First-principles data

Compound	Symmetry	System	Theory	Remark	Result	measured
Hf5ZrCoIn2	Amm2, orthorhombic	-	r²SCAN	-	calculated E_gap 0.00 eV	-
Nb4B2SnP	P-6m2	neutral Sn interstitial, 32-atom cell	LAK	-	electronic DOS in a window of about ±0.4 eV centered on the Fermi energy 0.420 states/eV per atom	-
Th5Pb4	P63/mcm, hexagonal	Sn substitutional on Pb (8-fold site), 1 in 16	r²SCAN	-	energy of substitution -0.40 eV	-
ScTe4	P4/mcc, tetragonal	(101) surface plane, 9.7 Å film	GGA-PBEsol	-	ionization potential 4.90 eV	-
LaIrRhSnP	P4/nmm, tetragonal	-	LDA	doubtful: it includes the strain energy of another functional's geometry	formation energy per atom -0.94 eV atom⁻¹	-
InGeS3	P-31m, trigonal	freestanding sheet, 4 layers	HSE06+D3	-	ionization potential 6.73 eV	-
ordered In0.25Ga0.25Al0.5N	I-42m, tetragonal	neutral Ga-on-Al antisite, 32-atom cell, from the pure elements	PET-OMat-S (machine-learned potential)	-	formation energy 1.84 eV	-
Zr5AlSb3	P63/mcm	Sn substituting for Al, 1 in 4	r2SCAN+SOC	-	electronic DOS in a window of about ±0.4 eV centered on the Fermi energy 0.435 states/eV per atom	-
γ-Ti3O5	C2/c	W substituting for Ti (site 1 of 2), 4.17% W	HSE12	doubtful: the cell isn't fully relaxed	electronic DOS in a window of about ±0.4 eV centered on the Fermi energy 0.044 states/eV per atom	-
Rb2AgTaS4	Fddd, orthorhombic	(010) surface plane, 10.1 Å film	r²SCAN	-	E_vac − E_CBM 3.08 eV	-
monoclinic Ga2S3	Cc, monoclinic	Hf substitutional on Ga (site 2 of 2), 1 in 12	HSE06	-	calculated max. energy gap near E_F 1.988 eV; calculated ε(lowest unoccupied) − ε(highest occupied) 0.562 eV; net spin magnetic moment per cell 1 μ_B; largest atomic spin magnetic moment 0.306 μ_B	undoped Ga2S3 (Cc): band gap 2.8 eV
Zr2Sn3S10	P-3m1, trigonal	Bi substitutional on Sn (site 2 of 2), 1 in 9	HSE06+D3(BJ)	doubtful	net spin magnetic moment per cell 0.500 μ_B; largest atomic spin magnetic moment 0.049 μ_B	-